compound  case  method  remark  result
Si(100)-(2×1) with one OH and one H per dimer, all OH on the same side of the dimer row  reaction O-H* + O-Hf(NEtMe)3* → (O)2Hf(NEtMe)2* + HNEtMe (later ligand exchange; following O-H* + Hf(NEtMe)4 → O-Hf(NEtMe)3* + HNEtMe; the grafted Hf is bonded to one O of the surface), 1.18 nm² supercell  HSE06-D3(BJ)//r2SCAN+rVV10  not checked against measurements; may be largely strain  reaction energy (to the separated products) -0.04 eV; reaction energy (to the adsorbed products, before desorption) -0.94 eV; desorption energy of the gaseous product 0.90 eV
fluorinated m-HfO₂(-111) slab with 18.3 F atoms per nm² of surface  C atom (bonded to H and 2 C) of intact adsorbed hexafluoroacetylacetone (enol), surface concentration Γ = 0.76 nm⁻²  HSE06 ΔSCF on r2SCAN+rVV10 geometries  not checked against measurements; the surface is metastable, as it has a lower form; a bond of the surface opens  core-level C 1s binding-energy shift (relative to C bonded to H and 2 C in gaseous Hhfac) 0.00 eV